DFT results

FeCoSi (P-3m1)
functional: DFT (PBE)
ρ: 7.20 g/cm^3
energy above the lowest-energy combination of other phases: 46 meV per atom
atomisation energy per atom: 5.23 eV/atom
density of states at the Fermi level: 0.52 per eV per atom

Ba2SrNb2O8 (P21)
functional: DFT (r2SCAN)
ρ: 5.14 g/cm^3
atomisation energy per atom: 6.34 eV/atom

distorted rutile CrF2 (P21/c)
functional: DFT (PBE)
ρ: 3.57 g/cm^3
atomisation energy per atom: 4.36 eV/atom
observed: density = 3.79 g/cm³ (298 K), cohesive energy = 4.75 eV per atom (heats of formation)

CeU2O6 (P-3m1)
functional: r2SCAN+U
ρ: 9.64 g/cm^3
energy above the lowest-energy combination of other phases: 9 meV per atom
density of states at the Fermi level: 0.63 per eV per atom

Na4Mn3Si2O9 (P-62m)
functional: r2SCAN+U
ρ: 2.87 g/cm^3
energy above the lowest-energy combination of other phases: 106 meV per atom

Y3Co6Sn5 (Immm)
functional: DFT (r2SCAN)
ρ: 7.57 g/cm^3
energy above the lowest-energy combination of other phases: 153 meV per atom
atomisation energy per atom: 4.32 eV/atom
density of states at the Fermi level: 0.48 per eV per atom

CeRu5Al4 (C2/m), no spin
functional: DFT (r2SCAN)
ρ: 8.62 g/cm^3
atomisation energy per atom: 5.59 eV/atom
density of states at the Fermi level: 0.501 per eV per atom

NaBi(BO3)2 (R-3c)
functional: DFT (r2SCAN)
ρ: 5.00 g/cm^3
energy above the lowest-energy combination of other phases: 36 meV per atom
atomisation energy per atom: 5.22 eV/atom

Li2AuGe (F-43m)
functional: DFT (PBE)
ρ: 7.75 g/cm^3
energy above the lowest-energy combination of other phases: -41 meV per atom
atomisation energy per atom: 2.99 eV/atom
density of states at the Fermi level: 0.26 per eV per atom

Ba2PbWO6 (P2_1/c)
functional: DFT (r2SCAN)
ρ: 7.82 g/cm^3
energy above the lowest-energy combination of other phases: 61 meV per atom
atomisation energy per atom: 5.74 eV/atom

Co2Be7Si2 (P3m1)
functional: DFT (PBE)
ρ: 4.04 g/cm^3
energy above the lowest-energy combination of other phases: 9 meV per atom
atomisation energy per atom: 4.34 eV/atom
density of states at the Fermi level: 0.08 per eV per atom

Pb2CoWO6 (C2/m)
functional: r2SCAN+U
ρ: 9.78 g/cm^3
energy above the lowest-energy combination of other phases: 19 meV per atom

ZrCu2Be3 (Cmmm)
functional: DFT (r2SCAN)
ρ: 5.87 g/cm^3
energy above the lowest-energy combination of other phases: 27 meV per atom
atomisation energy per atom: 4.36 eV/atom
density of states at the Fermi level: 0.46 per eV per atom

PaRhAs (P6_3/mmc)
functional: DFT (r2SCAN)
ρ: 11.52 g/cm^3
energy above the lowest-energy combination of other phases: 54 meV per atom
atomisation energy per atom: 5.94 eV/atom
density of states at the Fermi level: 0.65 per eV per atom

orthorhombic CaBr2
functional: r2SCAN+rVV10
ρ: 3.45 g/cm^3
energy above the lowest-energy combination of other phases: 5 meV per atom
atomisation energy per atom: 4.02 eV/atom
observed: density = 3.35 g/cm³ (298 K), cohesive energy = 263.8 kcal/mol (298 K)

MnFeO2 (P-4m2)
functional: r2SCAN+U
ρ: 4.70 g/cm^3

MnB4 (Pnnm)
functional: DFT (PBE)
ρ: 4.49 g/cm^3
energy above the lowest-energy combination of other phases: -65 meV per atom
atomisation energy per atom: 6.06 eV/atom
density of states at the Fermi level: 0.08 per eV per atom
observed: MnB4 (C2/m): density = 4.45 g/cm³ (X-ray density)

Co3S4 (P-3m1)
functional: DFT (r2SCAN)
ρ: 4.81 g/cm^3
energy above the lowest-energy combination of other phases: 143 meV per atom
atomisation energy per atom: 4.11 eV/atom
density of states at the Fermi level: 0.34 per eV per atom
observed: Co3S4 (spinel, Fd-3m): density = 4.87 g/cm³ (X-ray density)

BaSrNiPoO6 (I-4)
functional: r2SCAN+U
ρ: 7.14 g/cm^3

MnCr2S4 (C2/m)
functional: DFT (r2SCAN)
ρ: 3.83 g/cm^3
atomisation energy per atom: 4.21 eV/atom

KCuThSe3 (Cmcm)
functional: rev-vdW-DF2
ρ: 5.83 g/cm^3
energy above the lowest-energy combination of other phases: -44 meV per atom

BaHo2PdO5 (P4/mbm)
functional: DFT (PBE)
ρ: 8.63 g/cm^3
energy above the lowest-energy combination of other phases: 19 meV per atom

CuB6S3 (C2/m)
functional: DFT (PBE)
ρ: 3.23 g/cm^3
energy above the lowest-energy combination of other phases: 50 meV per atom
atomisation energy per atom: 5.18 eV/atom
density of states at the Fermi level: 0.03 per eV per atom

AuGa (Pm-3m)
functional: DFT (r2SCAN)
ρ: 12.68 g/cm^3
atomisation energy per atom: 3.12 eV/atom
density of states at the Fermi level: 0.42 per eV per atom

FeOCl (Pmmn)
functional: r2SCAN+U
ρ: 3.46 g/cm^3
energy above the lowest-energy combination of other phases: -7 meV per atom
observed: density = 3.606 g/cm³ (single crystal, X-ray density)

La3Co2Sn7 (Cmmm)
functional: DFT (PBE)
ρ: 7.56 g/cm^3
energy above the lowest-energy combination of other phases: -24 meV per atom
atomisation energy per atom: 4.31 eV/atom
density of states at the Fermi level: 0.71 per eV per atom

Ta2N3 (P-3m1)
functional: r2SCAN+rVV10
ρ: 11.37 g/cm^3
energy above the lowest-energy combination of other phases: 310 meV per atom
atomisation energy per atom: 7.24 eV/atom
density of states at the Fermi level: 0.45 per eV per atom

Sr2Ru3RhSi4 (C222)
functional: DFT (r2SCAN)
ρ: 6.32 g/cm^3
energy above the lowest-energy combination of other phases: 0 meV per atom
atomisation energy per atom: 5.47 eV/atom
density of states at the Fermi level: 0.57 per eV per atom

RbTlSbF5 (Cm)
functional: r2SCAN+rVV10
ρ: 5.92 g/cm^3
energy above the lowest-energy combination of other phases: 19 meV per atom
atomisation energy per atom: 3.85 eV/atom

Y4P3 (R-3m)
functional: r2SCANh
ρ: 4.24 g/cm^3

TiNbSi (P4/nmm)
functional: DFT (r2SCAN)
ρ: 5.93 g/cm^3
atomisation energy per atom: 5.92 eV/atom
density of states at the Fermi level: 0.499 per eV per atom

Co2Pt (Cmcm)
functional: DFT (r2SCAN)
ρ: 13.94 g/cm^3
energy above the lowest-energy combination of other phases: 40 meV per atom
atomisation energy per atom: 5.13 eV/atom
density of states at the Fermi level: 0.53 per eV per atom